First-principles data

Formula	Symmetry	System	Method	Remark	Result
chalcopyrite silver thioaluminate	-	Ir_Al, sublattice concentration 1/8	DFT (LDA)	doubtful: it includes the strain energy of another functional's geometry	ΔE_sub 4.64 eV
V2Pt9Ga	P4/mmm	-	MS1	-	N(E) within ~0.4 eV of E_F 0.611 states/eV per atom; spin polarization near E_F 32.32 %; largest local spin magnetic moment μ_spin 1.340 μ_B